According to SCAN, Cs2KRbTe2Se4 in Cm, monoclinic (remark: doubtful) has a directional harmonic mean hole mass ⟨1/mh*⟩⁻¹ of 1.540 mₑ.

At the HSE06 hybrid DFT level, Ba8SbAs3H4 in I4mm, tetragonal shows a directional harmonic mean hole mass ⟨1/mh*⟩⁻¹ of 0.423 mₑ and a mixing enthalpy with respect to P4/nmm Ba2SbH and P4/nmm Ba2AsH of 6.011 meV/atom.

At the r²SCAN+D3(BJ) level, a 2D form of ScSCl in Pmmn, orthorhombic (1 layer) shows a directional harmonic mean hole mass ⟨1/mh*⟩⁻¹ of 0.464 mₑ.

At the HSE06 hybrid DFT level, K2CdGeS4 in I-42m, tetragonal (remark: doubtful) shows a directional harmonic mean hole mass ⟨1/mh*⟩⁻¹ of 0.942 mₑ.